{"formula": "Pd4GeSi3", "sg": "Pm", "xc": "PBEsol", "formation energy per atom [eV per atom]": -0.60}
{"formula": "NbWZnKO6", "sg": "F-43m", "xc": "PBE", "formation energy per atom [eV per atom]": -1.99}
{"formula": "MnAuS2", "sg": "R-3m", "xc": "PET-OMat-S (machine-learned potential)", "formation energy per atom [eV per atom]": -0.43}
{"formula": "Au4SSe", "sg": "Amm2", "xc": "PBE", "formation energy per atom [eV per atom]": 0.06}
{"formula": "NiPtMo2", "sg": "Pmmm", "xc": "LDA", "formation energy per atom [eV per atom]": -0.18}
{"formula": "Cr4B6O15", "sg": "P1", "xc": "PBE+U", "formation energy per atom [eV per atom]": -2.64}
{"formula": "NiFe4Li3O8", "sg": "C2/m", "xc": "PBE+U", "formation energy per atom [eV per atom]": -1.81}
{"formula": "BiInSe", "sg": "P3m1", "xc": "PBE+D3(BJ)", "formation energy per atom [eV per atom]": -0.16}
{"formula": "Al2TlKH8", "sg": "Cmmm", "xc": "r²SCAN", "remark": "doubtful: it includes the strain energy of another functional's geometry", "formation energy per atom [eV per atom]": -0.09}
{"formula": "Co4SiGe3", "sg": "R3", "xc": "PBE", "remark": "doubtful: it includes the strain energy of another functional's geometry", "formation energy per atom [eV per atom]": -0.15}
{"formula": "LaBiAl2O6", "sg": "R32", "xc": "AM05", "remark": "doubtful: it includes the strain energy of another functional's geometry", "formation energy per atom [eV per atom]": -2.65}
{"formula": "SnPt2Li", "sg": "Fm-3m", "xc": "optB88-vdW", "formation energy per atom [eV per atom]": -0.60}
{"formula": "NbRe5", "sg": "Cmmm", "xc": "PBEsol", "remark": "doubtful: it includes the strain energy of another functional's geometry", "formation energy per atom [eV per atom]": 0.13}
{"formula": "ZrTiSr2O6", "sg": "P4/mcc", "xc": "PBEsol", "formation energy per atom [eV per atom]": -3.29}
{"formula": "WN", "sg": "P63mc", "xc": "optB88-vdW", "formation energy per atom [eV per atom]": -0.29, "expt.": "WN (phase not stated): formation enthalpy -24 kJ/mol"}
{"formula": "Ca2Sr2As2O", "sg": "Imm2", "xc": "r²SCAN", "formation energy per atom [eV per atom]": -1.88}
{"formula": "tetragonal TiCaO3", "xc": "SevenNet-l3i5 (machine-learned potential)", "formation energy per atom [eV per atom]": -3.13, "expt.": "TiCaO3 (Pnma): formation enthalpy -1660.6 kJ/mol, or -3.4422 eV/atom (298 K)"}
{"formula": "LaBiSc2O6", "sg": "I-42m", "xc": "PBEsol", "formation energy per atom [eV per atom]": -2.96}
{"formula": "Y2InPb5", "sg": "I4/mmm", "xc": "PBE", "formation energy per atom [eV per atom]": -0.32}
{"formula": "Ca2RuTaO6", "sg": "P4/mmm", "xc": "PBEsol", "formation energy per atom [eV per atom]": -2.47}
{"formula": "NbTaO5", "sg": "P1", "case": "P1 atomic arrangement with 67% mixed pairs", "xc": "PBE", "formation energy per atom [eV per atom]": -2.75}
{"formula": "Cu2RbKF6", "sg": "Fm-3m", "xc": "PBE", "formation energy per atom [eV per atom]": -2.07}
{"formula": "Zr2V3W4Mo", "sg": "Cmm2", "xc": "r²SCAN", "formation energy per atom [eV per atom]": 0.06}
{"formula": "Al2GaSb2As", "sg": "Imm2", "xc": "MACE-MPA-0 (machine-learned potential)", "formation energy per atom [eV per atom]": -0.23}
{"formula": "CoPtNaF6", "sg": "P42nm", "xc": "PBE+U", "formation energy per atom [eV per atom]": -2.10}
{"formula": "Ga2AlSb3", "sg": "I-4m2", "xc": "PBEsol", "formation energy per atom [eV per atom]": -0.12}
{"formula": "Mg4SSeTe2", "sg": "Cm", "xc": "PBEsol", "formation energy per atom [eV per atom]": -1.03}
{"formula": "Ge3As4", "sg": "P63/m", "xc": "PET-OMat-S (machine-learned potential)", "formation energy per atom [eV per atom]": 0.19}
{"formula": "SnZnHgS4", "sg": "I-4", "xc": "PBEsol", "formation energy per atom [eV per atom]": -0.42}
{"formula": "Al8Cr4Ho", "sg": "I4/mmm", "xc": "PBE", "formation energy per atom [eV per atom]": -0.21}
{"formula": "Mg6S3SeTe2", "sg": "P3m1", "xc": "PET-OMat-S (machine-learned potential)", "formation energy per atom [eV per atom]": -1.16}
{"formula": "Zr3HfS8", "sg": "Pmmm", "xc": "PBEsol", "remark": "doubtful: it includes the strain energy of another functional's geometry", "formation energy per atom [eV per atom]": -1.34}